Ba2Pt6SiB (R-3m); DFT-r2SCAN; Drude plasma frequency: 2.71 eV; root-mean-square Fermi velocity: 4.23 ×10⁵ m/s; electrical resistivity times electron MFP: 29.5 ×10⁻¹⁶ Ω m²; ωp,min: 1.23 eV; ωp,max: 3.21 eV; ρλ product along the best axis: 21.0 ×10⁻¹⁶ Ω m²
MnIrP (Pnma); DFT-r2SCAN; Drude plasma frequency: 3.21 eV; root-mean-square Fermi velocity: 3.65 ×10⁵ m/s; electrical resistivity times electron MFP: 19.2 ×10⁻¹⁶ Ω m²; ωp,min: 2.85 eV; ωp,max: 3.42 eV; ρλ product along the best axis: 16.9 ×10⁻¹⁶ Ω m²
Tb4PdGa12 (Im-3m); DFT-r2SCAN; Drude plasma frequency: 3.58 eV; root-mean-square Fermi velocity: 6.53 ×10⁵ m/s; electrical resistivity times electron MFP: 26.9 ×10⁻¹⁶ Ω m²
LaAgZnAl (F-43m); DFT-r2SCAN; Drude plasma frequency: 5.46 eV; root-mean-square Fermi velocity: 8.35 ×10⁵ m/s; electrical resistivity times electron MFP: 13.8 ×10⁻¹⁶ Ω m²
YAu2Zn4 (P42/mnm); DFT-r2SCAN; Drude plasma frequency: 4.62 eV; root-mean-square Fermi velocity: 6.59 ×10⁵ m/s; electrical resistivity times electron MFP: 17.3 ×10⁻¹⁶ Ω m²; ωp,min: 4.32 eV; ωp,max: 5.15 eV; ρλ product along the best axis: 15.0 ×10⁻¹⁶ Ω m²
Sc2PdAl3 (P63/mmc); DFT-r2SCAN; Drude plasma frequency: 2.83 eV; root-mean-square Fermi velocity: 2.97 ×10⁵ m/s; electrical resistivity times electron MFP: 19.9 ×10⁻¹⁶ Ω m²; ωp,min: 2.50 eV; ωp,max: 3.39 eV; ρλ product along the best axis: 13.4 ×10⁻¹⁶ Ω m²
Mg5InGa6 (Immm); DFT-r2SCAN; Drude plasma frequency: 8.38 eV; root-mean-square Fermi velocity: 12.2 ×10⁵ m/s; electrical resistivity times electron MFP: 8.95 ×10⁻¹⁶ Ω m²; ωp,min: 7.60 eV; ωp,max: 8.77 eV; ρλ product along the best axis: 8.19 ×10⁻¹⁶ Ω m²
Ba2Sr5Bi3O2 (I4/mmm); r2SCAN+rVV10; Drude plasma frequency: 1.58 eV; root-mean-square Fermi velocity: 2.88 ×10⁵ m/s; electrical resistivity times electron MFP: 65.4 ×10⁻¹⁶ Ω m²; ωp,min: 0.66 eV; ωp,max: 1.88 eV; ρλ product along the best axis: 46.8 ×10⁻¹⁶ Ω m²